Calculated properties

According to LDA, MoW2TaS8 (Pmm2) (on the lattice of TaW2MoSe8) has a density of states within about 0.4 eV of the Fermi level of 0.265 states/eV per atom.